DFT results

Calculations on FrLi₃Po₂ in C2/m with r²SCAN+rVV10 yield an average Bader charge of Fr of 0.75 e, an average Bader charge of Li of 0.87 e and an average Bader charge of Po of -1.68 e.
Calculations on CsLaO₄Si in P2₁/m with r2SCAN yield an average Bader charge of Cs of 0.88 e, an average Bader charge of La of 2.19 e, an average Bader charge of Si of 3.28 e and an average Bader charge of O of -1.59 e.
Calculations on InMo₂O₈Rb in Pnma with r2SCAN yield an average Bader charge of Rb of 0.90 e, an average Bader charge of In of 2.11 e, an average Bader charge of Mo of 2.73 e and an average Bader charge of O of -1.06 e.
Calculations on In₂Pd₈Te in P4/mmm with r2SCAN yield an average Bader charge of Pd of -0.25 e, an average Bader charge of In of 0.85 e and an average Bader charge of Te of 0.30 e.
Calculations on Mg₂Ra₃Sb₄ in C2/m with r²SCAN+rVV10 yield an average Bader charge of Ra of 1.34 e, an average Bader charge of Mg of 1.51 e and an average Bader charge of Sb of -1.76 e.
With r²SCAN+rVV10, we obtain for Cs4CaCl6 in R-3c an average Bader charge of Cs of 0.86 e, an average Bader charge of Ca of 1.58 e and an average Bader charge of Cl of -0.84 e.
Calculations on LaNb₆Sn₅ in R3̄m with r2SCAN yield an average Bader charge of La of 1.36 e, an average Bader charge of Nb of 0.46 e and an average Bader charge of Sn of -0.82 e.
Calculations on LiO₈V₃Zn₂ in C2/c with r²SCAN+U yield an average Bader charge of Li of 0.90 e, an average Bader charge of Zn of 1.36 e, an average Bader charge of V of 2.12 e and an average Bader charge of O of -1.25 e.